Calculated properties

## TiSn2(10-10) surface (space group P6222)
DFT-r2SCAN results
surface energy: 1.02 J m⁻²

## Nd2AlN3(010) surface (space group C2/c)
DFT-r2SCAN results
surface energy: 1.34 J m⁻²